First-principles data

- Mg6CoSn2 (P-62m), neutral Sn interstitial, 27-atom cell, from the pure elements: HSE06 (remark: doubtful: it includes the strain energy of another functional's geometry) formation enthalpy 0.22 eV